DFT results

Sc2GaN3 in P-3m1, (10-10) face, 5.5 Å thick film / DFT-PBEsol / electron affinity: 3.4 eV
Hg4CdTe5 in F222, Bi_{Hg} (site 1 of 2), on 1 of 12 sublattice sites / DFT-r2SCAN / lattice constant a: 6.662 Å / lattice constant b: 6.640 Å / lattice constant c: 32.96 Å / mean distance from the doped site to its 4 nearest neighbours: 3.048 Å / change in volume per atom: 2.809 %